Simulation summary

r²SCAN gives CsAsP₂O₈ (space group P-3) an electron DOS mass mde of 1.4 m_0, an effective density of states in the conduction band at 300 K of 4.2e+19 cm⁻³, an energy offset of the second conduction band from the first of 2.96 eV, a mh of 3.9 m_0, a valence-band density-of-states effective mass of 6.5 m_0 and an effective density of states in the valence band at 300 K of 4.1e+20 cm⁻³.
r2SCAN+rVV10 predicts that SnCl₄·5H₂O (space group C2/c) has a B/G of 2.39, a longitudinal elastic wave velocity (vl) of 3.51 km/s, a transverse sound velocity of 1.82 km/s, an average speed of sound of 2.03 km/s, a θD of 263 K and a κL,min of 0.75 W/m-K.
r2SCAN+rVV10 gives Bi2Te3-type In₂Te₃ (space group R-3m) an interband part of Im ε(ω) at a photon energy of 0.5 eV of 6.4, an interband part of Im ε(ω) at a photon energy of 0.75 eV of 9.8, an interband part of Im ε(ω) at a photon energy of 1 eV of 17, an interband part of Im ε(ω) at a photon energy of 1.25 eV of 11, an interband part of Im ε(ω) at a photon energy of 1.5 eV of 11 and an interband part of Im ε(ω) at a photon energy of 2 eV of 12.
r²SCAN predicts that Zn₃O₂H₂F₄ (space group Pnnm) has a mh* (∥ c) of 2.6 m_0, a hole effective mass along the b axis of 9.6 m_0 and a mh* along a of 10 m_0.
r2SCAN+rVV10 predicts that Cs3U2NpSe6 (space group C2/m) has a magnitude of the U spin magnetic moment with spin-orbit coupling of 2.51 Bohr magnetons, a magnitude of the Np spin magnetic moment with spin-orbit coupling of 3.62 Bohr magnetons and a total spin moment M_spin with spin–orbit coupling (SOC) of 9.65 μB per formula unit.
r²SCAN predicts that Ga₄NiSr (space group Cmcm) has a formation energy of -0.40 eV per atom.
r2SCAN+rVV10 predicts that C₂₄H₁₆Cu₄N₃₀ (space group P-1) has a ⟨q_Bader⟩(Cu) of 1.13 e, a ⟨q_Bader⟩(C) of 0.28 e, a ⟨q_Bader⟩(N) of -0.43 e and a ⟨q_Bader⟩(H) of 0.11 e.
r2SCAN+rVV10 predicts that Ag₃BaSb₂ (space group C2/m) has an interband part of Im ε(ω) at a photon energy of 0.5 eV of 17, an interband part of Im ε(ω) at a photon energy of 0.75 eV of 11, an interband part of Im ε(ω) at a photon energy of 1 eV of 11, an interband part of Im ε(ω) at a photon energy of 1.25 eV of 11, an interband part of Im ε(ω) at a photon energy of 1.5 eV of 14 and an interband part of Im ε(ω) at a photon energy of 2 eV of 14.
r2SCAN+rVV10 gives Sr₆PN₂I₃ (space group C2/m) a formation energy of -1.44 eV per atom.
r²SCAN predicts that Mg2Zn3Al2 (space group C2/m) has a L* (CIELAB colour) of 93, a color coordinate a* of -2, a CIE b* of -2 and a chroma (C*ab) of 3.
r2SCAN+rVV10 predicts that Hg₂AsF₆ (space group C2/m) has an abs. cross section per particle volume (small sphere in water, 400–700 nm) of 36 μm²/μm³ and an abs. cross section per particle volume (small sphere in water, 700–1350 nm) of 0.52 μm²/μm³.
r²SCAN gives TlNi₄Yb (space group F-43m) a magnitude of the Yb spin magnetic moment with spin-orbit coupling of 0.16 Bohr magnetons, a magnitude of the Ni spin magnetic moment with spin-orbit coupling of 0.27 Bohr magnetons and a total spin moment M_spin with spin–orbit coupling (SOC) of 1.05 μB per formula unit.
r2SCAN+U gives VBiSbO₆ (space group C2/c) a hole effective mass along the b axis of 1.3 m_0, a hole effective mass mh* at 16° to the [10−1] axis of 1.4 m_0 and a hole effective mass mh* at 20° to the [101] axis of 2.6 m_0.
r²SCAN gives Ni5PdSbTe2 (space group I4mm) a reflectance (λ = 450 nm) of 40 %, a reflectance (λ = 550 nm) of 48 %, a reflectance (λ = 633 nm) of 61 % and a reflectance (λ = 650 nm) of 62 %.
r2SCAN + SOC predicts that Au₂Cs₆Br₃Cl (space group C2/m) has a valence-band spin splitting of 0.00 meV, a linear spin-splitting coefficient for holes of 0.00 eV Å, a conduction-band spin splitting of 0.00 meV and a CB spin-splitting coefficient α of 0.00 eV Å.
r²SCAN predicts that the 119Sn Mössbauer spectrum of CuNiSnO4 (space group Imma) has a Sn Mössbauer shift δ (w.r.t. CaSnO₃ or SnO₂) of 0.33 mm/s, a quadrupole splitting ΔEQ of Sn of -0.82 mm/s, an EFG tensor eigenvalue Vzz for Sn of 8.92 ×10²¹ V/m² and a Sn-site field-gradient asymmetry parameter of 0.84.
r²SCAN gives Sn₄Au₄Ba₃ (space group Immm) a L* (CIELAB colour) of 76, a color coordinate a* of 2, a CIE b* of 10 and a chroma (C*ab) of 10.
r²SCAN predicts that LaZrSn (space group P4/nmm) has a real relative permittivity (n² − k²) at 633 nm of 8.1 and an imaginary part of the dielectric constant at a wavelength of 633 nm of 18.
r2SCAN+U gives FeSrO₃ (space group P2₁/m) an average electron effective mass of 1.10 m_0.
r2SCAN+rVV10 predicts that uzonite (As₄S₅) has a bulk modulus of 14 GPa.
r²SCAN predicts that AuPd₅Y₂ (space group Pbam) has a ⟨q_Bader⟩(Y) of 1.74 e, a ⟨q_Bader⟩(Pd) of -0.56 e and a ⟨q_Bader⟩(Au) of -0.69 e.
r²SCAN predicts that Zn₆MgLa₂ (space group P-3m1) has an unscreened free-electron (Drude) plasma energy of 4.48 eV, a lowest bulk plasmon energy of 12.06 eV, a LSPR quality factor −ε′/ε″ (λ = 633 nm) of 0.57, a solar-weighted absorptance of an optically thick sample of 32 %, a daylight transmission at 10 nm thickness of 23 % and a width of the energy range where the principal components of Re ε differ in sign of 0.00 eV.
r²SCAN gives ScOF (space group P2₁/c) a C11 of 187 GPa, a C12 of 103 GPa, a C13 of 29.1 GPa, a C22 of 184 GPa, a C23 of 102 GPa and a C33 of 119 GPa.
r²SCAN predicts that Al₃Ru₂Ni (space group Cmmm) has a formation energy of -0.78 eV per atom.